Calculations on the etch step (*Si)SiF3 + F2(g) → *SiF + SiF4(g) (F2 breaking the last Si-Si back bond; once the site has reacted with 2 F2) on Si(111) with one F on each top Si atom (1.15 nm² cell) with HSE06-D3(BJ)//r²SCAN+rVV10 (remark: not checked against measurements; an adsorbed atom starts beneath the surface; other bonds change too; the product probably lies well above its usual form) yield a reaction energy at infinite separation of both reactants and products of -6.80 eV. Calculations on the reaction MoHCp2* → MoCp2* + H* on Mo/Si-terminated tetragonal MoSi2(110) with RPBE//rev-vdW-DF2 (remark: this method puts whole depositions too far uphill) yield a reaction energy at infinite separation of the adsorbed species of -0.04 eV.